First-principles data

Task: estimate the HSEsol+SOC result for Zr3PdNiCuAl3 (P-6, No. 174).
Answer: theoretical band gap Eg 0.00 eV

Q: What does HSE06+D3(BJ) give for V3TeSe5 (Cm) (on the lattice of Ta3TeSe5)?
A: The theoretical band gap Eg is 0.00 eV.

Task: estimate the HSE06 result for ordered LaIn0.5Ga0.5CO (P3m1, No. 156).
Answer: theoretical Eg^dir 2.305 eV

Task: estimate the PBEsol+DMFT result for HfPdNiAl (F-43m, No. 216).
Answer: largest paramagnetic-state d-shell local moment at long times 0.101 Bohr magnetons, maximum short-time (τ = 0) d-shell moment 1.012 Bohr magnetons and quasiparticle mass enhancement 1.168

Task: estimate the GGA-PBEsol result for Ti3Nb3Ge4 (Amm2, No. 38) (under biaxial strain of +2% in the (001) plane).
Answer: DOS near EF (about ±0.2 eV) 0.406 states/eV per atom, E_strained − E_unstrained 11.10 meV per atom and average in-plane stress (σxx + σyy)/2 (tensile > 0) 5.544 GPa

Q: What does GGA-PBEsol give for ZrSi5Ge6 (P3m1, No. 156)?
A: The DOS near EF (about ±0.4 eV) is 0.294 states/eV per atom.

Task: estimate the vdW-DF-cx result for V2Au (C2/m, No. 12).
Answer: DOS near EF (about ±0.2 eV) 1.008 states/eV per atom

Q: What does LDA give for CsRbPdGe2 (P-6m2, No. 187) (remark: doubtful: the gap is so narrow that the bands may be inverted)?
A: The electron effective mass is 0.32 m_e.

Q: What does HSE06 give for BaMg2LaFe (P4/mmm) (+2% biaxial strain in the (001) plane)?
A: The DOS near EF (about ±0.2 eV) is 0.487 states/eV per atom.

Task: estimate the r²SCAN result for Zr4Ni (Fmmm) (on the lattice of Nb4Ni).
Answer: DOS near EF (about ±0.2 eV) 1.121 states/eV per atom

Q: What does AM05 give for Sr2RhPt3Si4 (P-4m2, No. 115)?
A: The DOS near EF (about ±0.2 eV) is 0.456 states/eV per atom.

Task: estimate the r²SCAN result for CoNi3Si8 (Cmmm, No. 65) (under biaxial strain of +2.25% in the (010) plane).
Answer: maximum first-shell bond length around cobalt 2.318 angstrom and strain along the (010) plane normal -2.500 %

Q: What does SG4 give for Nb3CoNi2Si3 (P3m1, No. 156) (constrained to the Hf3CoNi2Si3 lattice) (remark: doubtful: the average over energy may be far from the value at the Fermi level itself, and can even change the other way)?
A: The DOS near EF (about ±0.2 eV) is 0.582 states/eV per atom.

Q: What does HSE06 give for Cs2UO2I4 (C2/m, No. 12)?
A: The theoretical Eg^dir is 2.430 eV.

Task: estimate the SCAN result for CsK2TlCl4 (P2/m, No. 10) (under biaxial strain of +1.5% in the (010) plane).
Answer: energy at which optical absorption first reaches 10 per micrometre 4.812 eV, reflectivity at 589 nm 7.383 %, refractive index at a wavelength of 589 nm 1.746, extinction coefficient k at 589 nm 0.000, refractive index at a wavelength of 193 nm 1.461 and extinction coefficient k at 193 nm 0.639

Q: What does rVV10 give for CoSCl (C2/m, No. 12)?
A: The hole effective mass (harmonic mean over directions) is 1.996 m_e.